Calculated properties

Crystal; Space group; Case; Theory; Remark; Result
BaO₆PbRu₂; I-42m; -; GGA-PBE; -; formation energy from the elements -1.35 eV per atom
Ir2Ni6GeSi7; Pm; -; r²SCAN; -; "d_min(Ir–first shell) 2.332 Å; longest Ir–X distance (X = first-shell neighbor) 2.893 Å"
SSe₃W₂; P3m1; uniaxially strained by -1.5% along [1-100], zero transverse strain; r²SCAN; -; theoretical band gap 0.92 eV
LaYAl4; F-43m; -; rev-vdW-DF2; -; density of states within about 0.2 eV of the Fermi energy 0.660 states/eV per atom
In₂MnRh; Fm-3m; at 3 GPa; PET-OMat-S (machine-learned potential); -; volume 16.2 A^3/atom
fluorite cerium(IV) oxide; -; uniaxially strained by +4.5% along [111]; r²SCAN; -; "E(ε) − E(0) 11.14 meV per atom; uniaxial tensile stress (negative in compression) 5.967 GPa"
Ba₂O₉SrTi₃; Pm; -; HSEsol; -; theoretical band gap 3.60 eV
HfN₃TiZr; Imm2; -; PET-OMat-S (machine-learned potential); -; volume 11.2 A^3/atom
Ba₂O₆PbSn; Fm-3m; -; MACE-MPA-0 (machine-learned potential); -; incompressibility 120 GPa
Cd₂S₃SeZn₂; P3m1; -; r²SCAN; -; formation energy from the elements -0.85 eV per atom
CoNiSi4; P4/mmm; +3% biaxial strain in the (001) plane; GFN1-xTB (tight binding); -; volume 14.5 A^3/atom
Ge7Si; P3m1; -; GGA-PBEsol; doubtful: it includes the strain energy of another functional's geometry; formation energy from the elements 0.02 eV per atom